According to DFT-PBEsol, Hf2TiIrO8 (C2/m) (-4.5% (001) biaxial strain) has a magnetic moment of 0.08 μB/atom.

According to optB88-vdW, FeSn2 (Fddd) has a magnetic moment of 0.63 μB/atom.

At the DFT (r2SCAN) level, NaLiB2C2 (P-6m2) (+1% [0001] uniaxial strain) shows an energy difference ΔE with respect to the unstrained lattice of 0.496 meV atom⁻¹ and a uniaxial tensile stress (negative in compression) of 2.041 GPa.

At the hybrid DFT (HSE06) level, Ba4CuAuSi6 (Fmm2) shows an E_f of -0.53 eV/atom.

According to DFT-PBEsol, Ti6SnBi2 (P-62m) has a c44 of 43.00 GPa, a ν (Hill average) of 0.377, a longitudinal wave velocity of the polycrystalline aggregate of 4.380 km s⁻¹, a transverse sound velocity vt of the polycrystalline aggregate of 1.947 km s⁻¹ and a θD from elastic constants of 243.8 K.

At the r2SCANh level, BaSn7P10 (P1) shows a calculated smallest valence-to-conduction band gap at the same k-point of 1.772 eV.

According to PET-OMat-S (machine-learned potential), Ti3Te4 (R-3) (biaxially strained by +2% in the (0001) plane, cell otherwise fixed) has an energy difference ΔE with respect to the unstrained lattice of 4.457 meV atom⁻¹ and an average of the two in-plane principal stresses (tension taken as positive) of 1.170 GPa.

At the DFT (r2SCAN) level, TaW6Ti (P4/mmm) shows an average volume per atom of 16.0 A^3/atom.

According to MACE-MPA-0 (machine-learned potential), CdFeRh4Al2 (P4/mmm) has a modulus of rigidity (Hill average) of 75.07 GPa, a Hill Young's modulus EH of 198.4 GPa, a c11 of 300.9 GPa, a c12 of 110.4 GPa, a c13 of 154.3 GPa and a c33 of 228.6 GPa.

At the rVV10 level, C6H2I4 (P21/c) shows an E_f of 0.02 eV/atom.

At the DFT (LDA) level, Pb2ScBiO6 (Fm-3m) (fixed Pb2ScNbO6 cell) shows a hole effective mass (harmonic mean over directions) of 0.540 m0.

At the GFN1-xTB (tight binding) level, Ti8Ge (I4/mmm) (+2% [110] uniaxial strain) shows an energy difference ΔE with respect to the unstrained lattice of 2.347 meV atom⁻¹ and a uniaxial tensile stress (negative in compression) of 2.149 GPa.